Computed values

crystal & space group & functional & energy of formation [eV per atom] \\
\hline
intermetallic ZrTa$_{2}$Nb & P4/mmm, tetragonal & r2SCAN meta-GGA & 0.09 \\